Crystal  Symmetry  observed  Theory  Remark  Formation energy [eV per atom]
Na2TeO  P31m  -  PBEsol  doubtful: it includes the strain energy of another functional's geometry  -0.90
In₂SnTe₄  R3̄m  -  LDA  -  -0.28
Sr3HfTi2O9  P4/mmm  -  PBE  -  -3.22
Ba₂O₆PbW  I4/m  -  PBEsol  -  -2.43
Bi₆S₂Se₃Te₄  Cm  -  LDA  doubtful: it includes the strain energy of another functional's geometry  -0.31
InAsO4  P3121  InAsO4 (phase not stated): formation enthalpy = -233.8 kcal/mol (298 K)  PBE+D3(BJ)  doubtful: it includes the strain energy of another functional's geometry  -1.30
ordered Mg₀.₂₅Cd₀.₅Hg₀.₂₅O  R3m  -  LDA  -  -1.27
CoIr₃Si₄  Pm  -  PBE  -  -0.64